First-principles data

According to RPBE, InGaTeSe (space group Ima2, #46) (remark: doubtful: it includes the strain energy of another functional's geometry) has an excess enthalpy over a mechanical mixture of I4/mcm InGaSe2 and I4/mcm InGaTe2 of 9.028 meV/atom.